Calculated properties

crystal  symmetry  case  theory  d_min(Pt–Ge), q = +2 [Å]  d_min(Pt–S), q = 0 [Å]
Ge4SeS3  P-1  Pt interstitial (Pt_i), atomically ordered alloy  HSE06  2.34  2.28